DFT results

compound & system & method & remark & Hirshfeld charge on the Zr atom [e] & Hirshfeld charge on the methylamido ligand [e] & least positive Hirshfeld charge on one dimethylamido ligand [e] & most positive Hirshfeld charge on one dimethylamido ligand [e] & Hirshfeld spin population on the Zr atom & Hirshfeld spin population on the methylamido ligand \\
\hline
gaseous Zr(NHMe)(NMe2)3⁻ & doublet, anion of: tris(dimethylamido)(methylamido)zirconium & ωB97X-D3(BJ) & the ion is at best metastable & 0.49 & -0.32 & -0.41 & -0.36 & 0.75 & 0.04 \\